When the recoil ejection of NH2 from the surface of Si(100)-(2×1), with one NH2 and one H on each dimer, and every NH2 on the same side of the row (whole NH2 group kicked along the outward surface normal, 1 N–Si bond to the surface, group's N atom 0.61 Å below the topmost atom, 1.18 nm² cell, 0 K) is calculated with r²SCAN (remark: this method missed its lab check on differences between elements' cohesive energies), the frozen-fragment dissociation energy for loss of neutral NH2 is 3.86 eV.